First-principles data

crystal	system	functional	remark	result
clean GaN(0001)-2×2 with Ga adatoms, strained by −3.0% in its plane	neutral In atom on Ga's site, lateral cell area of 0.99 nm²	RPBE//r²SCAN+rVV10	r2SCAN+rVV10 missed its lab check	segregation energy from the fifth atomic layer to an adatom's place (negative if favourable) -1.83 eV; segregation energy from the fifth atomic layer to the top atomic layer (a site that bears an adatom) (negative if favourable) -0.94 eV; segregation energy from the fifth atomic layer to the top atomic layer (a threefold site) (negative if favourable) -0.79 eV; seg. energy (5th → 3rd atomic plane, negative if the 3rd is preferred) -0.07 eV
clean GaN(0001)-2×2 with Ga adatoms, strained by +3.0% in its plane	neutral Al atom on Ga's site, lateral cell area of 1.11 nm²	HSE06-D3(BJ)//r²SCAN+rVV10	r2SCAN+rVV10 missed its lab check	segregation energy from the fifth atomic layer to an adatom's place (negative if favourable) 2.07 eV; segregation energy from the fifth atomic layer to the top atomic layer (a site that bears an adatom) (negative if favourable) 0.60 eV; segregation energy from the fifth atomic layer to the top atomic layer (a threefold site) (negative if favourable) 0.35 eV; seg. energy (5th → 3rd atomic plane, negative if the 3rd is preferred) -0.10 eV
bare GaN(0001)-2×2 surface with Ga adatoms	neutral Ca atom on Ga's site, lateral cell area of 1.05 nm²	HSE06-D3(BJ)//r²SCAN+rVV10	r2SCAN+rVV10 missed its lab check; includes a rearrangement of the surface; the dopant has lost some of that site's bonds; the polar slab has an unscreened field	segregation energy from the fifth atomic layer to an adatom's place (negative if favourable) -0.08 eV
bare GaN(0001)-2×2 surface with Ga adatoms	neutral Si atom on Ga's site, lateral cell area of 1.05 nm²	r²SCAN+rVV10	this method missed its lab check; the polar slab has an unscreened field	segregation energy from the fifth atomic layer to an adatom's place (negative if favourable) 0.64 eV; segregation energy from the fifth atomic layer to the top atomic layer (a site that bears an adatom) (negative if favourable) -0.03 eV; segregation energy from the fifth atomic layer to the top atomic layer (a threefold site) (negative if favourable) 0.14 eV; seg. energy (5th → 3rd atomic plane, negative if the 3rd is preferred) -0.57 eV
bare GaN(0001)-2×2 surface with Ga adatoms	neutral B atom on Ga's site, lateral cell area of 1.05 nm²	r²SCAN+rVV10	this method missed its lab check	segregation energy from the fifth atomic layer to an adatom's place (negative if favourable) 0.94 eV; segregation energy from the fifth atomic layer to the top atomic layer (a site that bears an adatom) (negative if favourable) -0.42 eV; segregation energy from the fifth atomic layer to the top atomic layer (a threefold site) (negative if favourable) -0.80 eV; seg. energy (5th → 3rd atomic plane, negative if the 3rd is preferred) -0.19 eV
clean AlN(0001)-2×2 with Al adatoms	neutral B atom on Al's site, 1.00 nm² cell	HSE06-D3(BJ)//r²SCAN+rVV10	r2SCAN+rVV10 missed its lab check	segregation energy from the fifth atomic layer to an adatom's place (negative if favourable) -1.69 eV; segregation energy from the fifth atomic layer to the top atomic layer (a site that bears an adatom) (negative if favourable) -0.54 eV; segregation energy from the fifth atomic layer to the top atomic layer (a threefold site) (negative if favourable) -0.83 eV; seg. energy (5th → 3rd atomic plane, negative if the 3rd is preferred) -0.15 eV
bare GaN(0001)-2×2 surface with Ga adatoms	neutral Ge atom on Ga's site, lateral cell area of 1.05 nm²	HSE06-D3(BJ)//r²SCAN+rVV10	r2SCAN+rVV10 missed its lab check; the polar slab has an unscreened field	segregation energy from the fifth atomic layer to an adatom's place (negative if favourable) -2.14 eV; segregation energy from the fifth atomic layer to the top atomic layer (a site that bears an adatom) (negative if favourable) -1.40 eV; segregation energy from the fifth atomic layer to the top atomic layer (a threefold site) (negative if favourable) -0.92 eV; seg. energy (5th → 3rd atomic plane, negative if the 3rd is preferred) -0.51 eV